RPBE//r2SCAN+rVV10 run on Cl-saturated Si(111) (one Cl bonded to each top Si atom) after 3.5 Cl per nm² has been adsorbed, removal of one surface atom as SiCl2(g), surface area of 1.15 nm² per cell (remark: not checked against measurements; a rebuilt layer, which a real surface needn't reach; an upper bound) finished: removal energy (at the easiest site found, with any ligands taken from the surface) = 0.99 eV
rev-vdW-DF2//r2SCAN+rVV10 run on I adsorbed on clean Cu(110), coverage 2.8 nm⁻², removal of one surface atom as CuI(g), surface area of 0.72 nm² per cell (remark: not checked against measurements; an upper bound) finished: removal energy (at the easiest site found, with any ligands taken from the surface) = 3.96 eV